Calculations on tetragonal ditungsten nitride (W₂N) (I4₁/amd, tetragonal) with RPBE on r²SCAN geometries yield a heat of formation of 0.06 eV atom⁻¹. Experiment gives W2N (face-centred cubic, Fm-3m) a formation enthalpy of -17.2 kcal/mol.

With r²SCAN+rVV10//rev-vdW-DF2, we obtain for tetragonal ditantalum boride (Ta₂B) (I4/mcm, tetragonal) (remark: not checked against measurements; has imaginary modes) a heat of formation of -0.60 eV atom⁻¹.

With RPBE//rev-vdW-DF2, we obtain for hexagonal niobium triiodide (NbI₃) (P6₃/mcm, hexagonal) (remark: not checked against measurements; has imaginary modes; open d shells are described poorly without a U) a heat of formation (from solid Nb and I₂ gas) of -0.44 eV atom⁻¹.

With RPBE on r²SCAN geometries, we obtain for hexagonal titanium diboride (TiB₂) (P6/mmm, hexagonal) a heat of formation of -1.04 eV atom⁻¹. Experimentally, it has a formation enthalpy of -1.0109 eV/atom (298 K).